Calculated properties

Within rev-vdW-DF2//r2SCAN+rVV10, the reaction O-H* + SiH3(NiPr2) → O-SiH3* + HNiPr2 (first ligand exchange) on β-Ga2O3(010) with a hydroxyl coverage of 5.8 terminal plus 5.8 bridging OH per nm² (1.37 nm² cell) (remark: not checked against measurements; other bonds change too) is found to have a reaction energy with reactants and products at infinite separation of -0.59 eV, a pre-desorption reaction energy E_rxn (vs. separated reactants) of -1.04 eV and a ΔE_des (gaseous product) of 0.46 eV. A Cl atom (bonded to Al of the surface; accepting an H bond from O) of reacted HCl (split into Cl (on Al) and H (on O)) on clean (1-102) face of Al2O3 in the alpha phase (coverage 0.82 per nm²) was studied in HSE06 ΔSCF on r2SCAN+rVV10 geometries (remark: not checked against measurements; other products may be lower), where its Cl 2p3/2 BE shift (reference: Cl attached to H in HCl vapor) equals -3.83 eV. A pair made of a silicon antisite on the carbon site and the carbon self-interstitial in 4H-carborundum (4H polytype, charge +1, spin 1/2, on the quasi-cubic site of C, about Cs symmetry, nucleus: C with 1 C at 1.43 Å and 3 Si at 1.80 to 1.91 Å, part of the defect and with the most spin) was studied in PBEsol on HSE06 geometries (remark: this charge is never the stable one), where its ¹³C Fermi contact term a equals 41.2 MHz, its b(¹³C) (where A∥ = a + 2b) equals 45.5 MHz and its Voronoi atomic spin population ρ equals 0.460 electrons. A pair made of a substitutional tin dopant and a carbon interstitial defect in diamond cubic elemental silicon in Fd-3m, No. 227 (net spin 0 μB at charge 0 and 1 μB at charge -1) was studied in hybrid DFT (HSE06) (remark: such values missed their lab check), where its relaxation energy in charge state 0, from the equilibrium geometry of charge state -1 equals 0.11 eV, its S (q = 0, from the q = -1 geometry) equals 4.9, its effective phonon energy at charge 0, 0/-1 configuration coordinate equals 22 meV, its relaxation energy in charge state -1, from the equilibrium geometry of charge state 0 equals 0.08 eV, its S (q = -1, from the q = 0 geometry) equals 4.3 and its effective phonon energy at charge -1, 0/-1 configuration coordinate equals 20 meV. The reaction Si-CH3 + CH3OH → Si-OCH3 + CH4 of one molecule with one Si-CH3 bond in Si27C18O45H54 model of porous organosilicate glass (SiCOH) with two methyls for every three silicon atoms (at one 1.84 Å bond picked as typical, with the attacked Si bonded to 3 O and 1 C, and the leaving C to 3 H and 1 Si at angles of 109°, 111° and 112° to the bond) was studied in PBE0-D3(BJ) on r2SCAN+rVV10 geometries (remark: barely checked against measurements; the glass is a bond-switching model; probably about 0.2 eV too low, to judge by coupled cluster on molecules), where its saddle-point energy (isolated molecule + pristine glass taken as zero) equals 1.78 eV and its reaction barrier measured from the molecule's most stable state beside the bond equals 2.30 eV. Within DFT (r2SCAN), heavily selenium-doped β-Ga2O3 (C2/m) with dopants occupying 4.17% of the gallium sites (1.6×10²¹ atoms/cm³) (periodic array of neutral dopants, site beside 4 O, at the undoped r2SCAN lattice, second-lowest competing form, site symmetry m) (remark: not checked against measurements) is found to have an energy relative to the preferred form with site symmetry m of 0.29 eV, an average first-shell distance around selenium of 2.050 angstrom, a d_min(Se–NN) of 1.846 angstrom, a d_max(Se–NN) of 2.478 angstrom and a displacement of the Se atom from its ideal lattice site of 0.44 angstrom. a rutile (101) TiO2/HfO2 SL (1 and 3 cation planes in turn, stress-free, space group Pc, the ideal rutile cell's axes) was studied in PBEsol on r2SCAN+rVV10 geometries (remark: this method missed its lab check), where its high-frequency dielectric constant along a equals 4.97, its optical dielectric constant along the b axis equals 5.07 and its optical-frequency dielectric constant for E ∥ c equals 5.68. Within DFT (r2SCAN), an In atom (bonded to 5 O; 3.63 Å from the defect) at an O vacancy with one H 4.1 Å away (charge -1; as H on metal; the missing O was bonded to 3 In and 1 Ga; the metals nearest to the vacant site are In at 1.6 Å, In at 1.7 Å, In at 2.5 Å, In at 3.3 Å and In at 3.4 Å) in amorphous phase of In-Ga-Zn-O with 4:1:1 cation stoichiometry (remark: not checked against measurements; a learned potential made the glass; it may ionize in a larger cell; metals trap two of the electrons, and in HSE06 such forms are almost never as stable as charge +1; without the cell's charged background, about 0.2 eV higher per unit of positive charge; with the core hole its sign may differ) is found to have an In 1s BE shift (initial state only) vs. mean In BE of the defect-free film of 0.09 eV and an initial-state ΔBE(In 1s) vs. the same atom without the defect of -0.02 eV. A Zn atom (bonded to 4 O; 3.94 Å from the defect) at an O vacancy holding one H (charge +1; as H on metal; the missing O was bonded to 4 Zn; nearest metals Zn at 1.9 Å, Zn at 2.0 Å, Zn at 2.2 Å, Zn at 2.3 Å and Zn at 2.7 Å) in amorphous In-Zn oxide (In:Zn = 1:5) was studied in HSE06 on r2SCAN geometries (remark: such values missed their lab check; a learned potential made the glass), where its ⁶⁷Zn NQCC (C_Q) equals 20.8 MHz. the reactant complex of the gas-phase abstraction Al(CH3CH(CH3)O)(CH3)2 + H → Al(CH3C(CH3)O)(CH3)2 + H2 (doublet) was studied in r2SCAN-D4//ωB97X-D3(BJ) (remark: not checked against measurements), where its H(298 K) − ΣH(free reactants, 298 K) equals -50.0 kJ mol⁻¹. oxygen vacancy in amorphous indium–gallium–zinc oxide (In:Ga:Zn atomic ratio 5:1:3) was studied in HISS (remark: a learned potential made the glass; leaves out levels buried in the valence band; some of its traps are shallow in r2SCAN, and may ionise in a larger cell), where its standard deviation across sites of the occupied Kohn–Sham defect state energy, in the 0 charge state equals 0.38 eV. Within DFT (PBEsol), titania (TiO2) in P4_2/mnm, No. 136 (rutile-type structure, in shear on (010) along [001], other stresses relaxed) is found to have a shear stress based on instantaneous area at a shear strain γ of 1.4% of 1.68 GPa. A Zn atom (bonded to 4 O at 1.95 to 2.01 Å) (the lower in coupling of 2 such) in amorphous In-Zn-O with In:Zn = 1:3 (defect-free, quenched sample 5) was studied in DFT (r2SCAN) (remark: such values missed their lab check; a learned potential made the glass), where its ⁶⁷Zn NQCC (C_Q) equals 12.7 MHz and its asymmetry parameter of the nuclear quadrupole interaction equals 0.89. Hafnium at the lanthanum position in A-lanthanum(III) oxide (net spin 1 μB at charge 0 and 0 μB at charge -1, in a metastable form at charge 0) was studied in DFT (r2SCAN) (remark: one charge is never the lowest (negative U); from an extrapolated curve; such values missed their lab check), where its relaxation energy in charge state -1, from the equilibrium geometry of charge state 0 equals 0.52 eV and its S (q = -1, from the q = 0 geometry) equals 14. An indium antisite on the phosphorus site in cubic indium(III) phosphide in F-43m, No. 216 (net spin 3 μB at charge +1 and 2 μB at charge 0) was studied in HISS, where its mass-weighted lattice relaxation ΔQ between the +1 and 0 charge states equals 3.06 amu^½ Å and its maximum ionic displacement between the +1 and 0 charge states equals 0.12 angstrom. Within DFT (r2SCAN), a pair made of nitrogen at the oxygen position and yttrium at the hafnium position in ferroelectric orthorhombic hafnium dioxide (in its lowest form at each charge) (remark: not checked against measurements) is found to have a P_min (q = 0), lowest principal value of the elastic dipole tensor Pij (P > 0 for expansion) of 5.3 eV, a P2 (q = 0), elastic dipole tensor eigenvalue with P1 ≤ P2 ≤ P3 (positive for expansion) of 17.1 eV and a P1 in the 0 charge state (elastic dipole principal values ordered P1 ≥ P2 ≥ P3, positive for dilatation of the crystal) of 23.2 eV. Within r2SCAN ΔSCF, an O atom (bonded to 3 Al at 1.73 to 1.82 Å; 2.7 Å from the defect's centre; 3.8 Å into the amorphous Al2O3 from the electrode's outer plane) at interstitial O (1.9 Å into the amorphous Al2O3 from the electrode's outer plane) in a stack of non-crystalline Al2O3 confined between the (001) faces of two TiN electrodes (remark: atoms' shifts narrowly missed their lab check; one small model of the interface; the stack has a lower, rebuilt form; includes a wider rearrangement of the stack) is found to have an EB(O 1s, with defect) − EB(O 1s, same atom without defect) of -0.41 eV. A pair made of lithium at the zinc position and a fluorine interstitial defect in indium gallium zinc oxide (InGaZnO4) in P2/m, No. 10 (with its cations ordered, net spin 3 μB at charge +1 and 2 μB at charge 0, in a metastable form at charge 0) was studied in hybrid DFT (HSE06) (remark: the same atoms are lower as another defect; from an extrapolated curve; such barriers missed their lab check, and real ones can be far lower), where its Eb,n (classical, CC diagram, q = +1 before capture) equals 0.33 eV, its nonradiative electron capture barrier in the Marcus approximation, charge state +1 before capture equals 0.67 eV, its height of the crossing point above the initial-state minimum in the configuration coordinate diagram, hole capture at q = 0 equals 0.11 eV and its Marcus barrier for hole capture in charge state 0 equals 0.13 eV. Within ωB97M-V/SMD//B3LYP-D4 with no outer waters and a literature proton hydration energy, the aqueous equilibrium [Bi(C2H6O7P2)(H2O)6]⁺ ⇌ [Bi(C2H5O7P2)(H2O)4] + 2 H2O + H⁺ (ligand, in any protonation state: 1-hydroxyethane-1,1-diphosphonate) (remark: this method missed its lab check; the method's mean absolute error on like measurements is 4.1 log units) is found to have a pKa (25 °C) of -2.1 and a standard Gibbs free energy change for the reaction at 25 °C of -11.8 kJ mol⁻¹. An O atom (bonded to 1 Ga and 2 Zn at 1.85 to 2.05 Å) in amorphous Ga-Zn-O with Ga:Zn = 1:5 (defect-free, quenched sample 4) was studied in DFT (r2SCAN) (remark: such values missed their lab check; a learned potential made the glass), where its C_Q(¹⁷O) equals 4.12 MHz and its asymmetry parameter of the nuclear quadrupole interaction equals 0.56. Within ωB97M-V/SMD//B3LYP-D4, the first intermediate in the aqueous cleavage of the Ga-O bond of Ga(OH)2(H2O)-OSi(OH)3 (a cluster model of a silicate of Ga) by HF with H3O⁺ (3 further explicit waters, etchant at 1 mol/L, its parts already together, a path on which the metal first binds the new group; at this point: with the bond whole and a new group other than water on the metal) is found to have a Wiberg bond index of the Ga–O bond to the leaving group of 0.55 and a Ga-F Wiberg bond order (new bond) of 0.52. A silver interstitial defect in B20 ruthenium monosilicide was studied in r2SCAN with HSE06 band edges (remark: an unsure finite-size correction; a lower state may be missing; this method missed its lab check on levels), where its zero-phonon line for hole capture in charge state -1 equals 0.50 eV. Within DFT (r2SCAN), wurtzite-type Zn0.67Mg0.33O containing Ce at 2.08% of cation sites and charge-balancing cation vacancies at 2.08% of cation sites (stress-free, one quasi-random Zn30Mg16CeO48 cell, lowest unconstrained path found for polarization reversal in 48 formula units) (remark: not checked against measurements; its saddle is one of uniform reversal) is found to have an energy barrier for polarization reversal of 56.0 meV per formula unit. boron monophosphide (BP) in F-43m, No. 216 (in tension along [111], other stresses relaxed) was studied in DFT (PBEsol), where its true stress in tension at 15% strain equals 37.6 GPa, its true stress in tension at 16.4% strain equals 37.9 GPa, its true stress in tension at 17.5% strain equals 37.7 GPa, its true stress in tension at 18.8% strain equals 36.6 GPa and its true stress in tension at 20% strain equals 34.2 GPa. Within HSE06 on r2SCAN geometries, BeTe in F-43m (in tension along [111], other stresses relaxed) (remark: on a coarse k-mesh that may miss the band edges) is found to have an Eg at σ_max(r2SCAN) of 2.61 eV. Interstitial Co in Si2CN4 in Aea2 was studied in DFT (r2SCAN) (remark: this charge state isn't settled), where its closest cobalt–carbon distance, charge state -1 equals 1.85 angstrom. A Zn atom (with a share of the trapped electrons; neighbours O at 1.92, 1.99 and 2.04 Å; nearest metal Zn at 2.51 Å; 1.68 Å from the defect) at an O vacancy (charge 0; the missing O was bonded to 1 In, 1 Ga and 2 Zn; nearest metals Zn at 1.7 Å, In at 1.7 Å, Zn at 1.8 Å, Ga at 2.4 Å and Ga at 3.6 Å) in amorphous phase of In-Ga-Zn-O with 1:4:1 cation stoichiometry was studied in HSE06 ΔSCF on r2SCAN geometries (remark: not checked against measurements; a learned potential made the glass), where its Zn 2p XPS binding energy shift vs. the mean over Zn atoms in the defect-free film equals 0.03 eV. the gas-phase dissociative ionization e⁻ + MgCp(NEt2) → Mg(NEt2)⁺ (rearranged) + Cp + 2 e⁻ was studied in B2GP-PLYP-D3(BJ)//ωB97X-D3(BJ) (remark: not checked against measurements), where its Eth (thermochemical, 0 K) equals 10.22 eV. The nearest metal to an H on metal at an O vacancy holding one H (charge -1; with two electrons trapped on metals) in amorphous phase of In-Ga-Zn-O with 4:2:3 cation stoichiometry was studied in LAK on r2SCAN geometries (remark: such values missed their lab check; a learned potential made the glass; some sites may ionize in a larger cell; some sites include a lasting rearrangement of the glass; most sites are probably less stable than at charge +1), where its site-averaged magnitude of the ⁷¹Ga NMR quadrupolar coupling C_Q (8 such Ga sites) equals 22.5 MHz, its ⁷¹Ga QCC magnitude (C_Q), min. of 8 sites where the metal is Ga equals 15.4 MHz, its absolute ⁷¹Ga C_Q (highest of 8 sites where that metal is Ga) equals 30.3 MHz and its ⁷¹Ga NMR C_Q magnitude spread (1σ, 8 sites where that atom is Ga) equals 5.6 MHz. Within DFT (r2SCAN), an O atom (neighbours Ga at 1.90 Å (which has 5 O), Zn at 1.99 Å (5 O), In at 2.10 Å (6 O); 2.47 Å from the defect) at an O vacancy (charge 0; the missing O was bonded to 1 In and 2 Ga; nearest metals Ga at 1.5 Å, Ga at 1.7 Å, In at 2.7 Å, Ga at 3.3 Å and Zn at 3.6 Å) in amorphous In-Ga-Zn oxide (In:Ga:Zn = 3:2:1) (remark: not checked against measurements; a learned potential made the glass; with the core hole its sign may differ) is found to have an O 1s BE shift (initial state only) vs. mean O BE of the defect-free film of -0.11 eV and an initial-state ΔBE(O 1s) vs. the same atom without the defect of 0.34 eV. Within harmonic transition-state theory on RPBE//rev-vdW-DF2, the dissociation of adsorbed SiH(CH3)3 to adsorbed Si(CH3)3 and H on Mo(110) with 2.3 preadsorbed acetylacetonate ligands per nm² (1.75 nm² cell, acac: acetylacetonate) (remark: the layer has a lower arrangement that the search missed; may be too fast, as any rise to the separated fragments isn't counted) is found to have a log10 of the reactive sticking coefficient at 300 °C, neglecting site blocking by the layer of -21.3. Within PBEsol with spin–orbit coupling + Landauer transport, O impurity at the fcc Ir Σ9 (221)[1-10] symmetric tilt GB (substituting for Ir, 4.51 solute atoms per nm²) (remark: the same calculation in r2SCAN missed its lab check on pure metals' clean boundaries; may not be converged) is found to have an increase in resistance-area product over the clean boundary of 0.298 fΩ m², a resistance–area product (RA) of 0.970 fΩ m², an average electron reflection coefficient of 64.5 % and an areal Landauer conductance of 0.6652 ×10¹⁵ S/m².